r2SCAN+rVV10 gives La4CTe2S [P2/m, No. 10] (remark: metallic, and in good metals electrons carry most of the heat) a K/G of 1.80, a speed of longitudinal sound waves of 4.50 km s⁻¹, a transverse sound velocity of 2.54 km s⁻¹, a mean sound speed of 2.83 km s⁻¹, a Debye temp. of 277 K and a minimum lattice thermal conductivity κ_min of 0.58 W/m·K. r2SCAN+rVV10 shifted to the HSE06 gap predicts that CsPu2Cl7 [Cmmm, No. 65] has a photon energy at which the direct absorption coefficient reaches 1 μm⁻¹ of 3.61 eV, a theoretical blueshift of the absorption onset from the bandgap of 0.17 eV, a photon energy at which the direct absorption coefficient reaches 10 μm⁻¹ of 5.59 eV, a direct absorption coefficient at 589 nm of 0.00 per μm and an ideal solar cell efficiency for a 0.5 μm thick absorber with direct absorption only of 0.6 %.